Simulation summary

We ran DFT (r2SCAN) on tetragonal Sc₄BiSb₃S₄ (I4mm) and found that its lowest zone-center optical phonon frequency (negative if imaginary) is 47.93 cm^-1.

When orthorhombic Mn₅Si (Cmmm) (at 6 GPa) is calculated with PET-OMat-S (machine-learned potential), the lowest zone-center optical phonon frequency (negative if imaginary) is 157.6 cm^-1.

When orthorhombic SrLaAgSeTe₂ (Cmcm) is calculated with PET-OMat-S (machine-learned potential), the lowest zone-center optical phonon frequency (negative if imaginary) is 38.43 cm^-1.

We ran SevenNet-l3i5 (machine-learned potential) on orthorhombic MoAl₂ (Cmmm) (on the lattice of TaAl2) and found that its lowest zone-center optical phonon frequency (negative if imaginary) is 74.90 cm^-1.

We ran DFT (PBEsol) on tetragonal CoNi₃Ga₄Ge₄ (I-42m) (-1.2% uniaxial strain along [110]) and found that its lowest zone-center optical phonon frequency (negative if imaginary) is 94.38 cm^-1.

When tetragonal ZrTi₂Mo (P4/mmm) is calculated with PET-OMat-S (machine-learned potential), the lowest zone-center optical phonon frequency (negative if imaginary) is 98.39 cm^-1.

We ran r2SCAN+D4 on AlAs (+1% biaxial strain in the (111) plane) and found that its lowest zone-center optical phonon frequency (negative if imaginary) is 353.9 cm^-1, its orientationally averaged electronic relative permittivity εr,∞ is 8.238, its zero-frequency electronic refractive index (directional average) is 2.870 and its birefringence (ne − no) is -0.021. Experiment gives unstrained AlAs (zinc-blende, F-43m) an electronic permittivity of 8.2. Experiment gives unstrained AlAs (zincblende, F-43m) a refractive index of 3.1 (300 K).

When rhombohedral Al₅N₂PAs₂ (R3m) (at 4 GPa) is calculated with DFT (PBEsol), the lowest zone-center optical phonon frequency (negative if imaginary) is 45.65 cm^-1.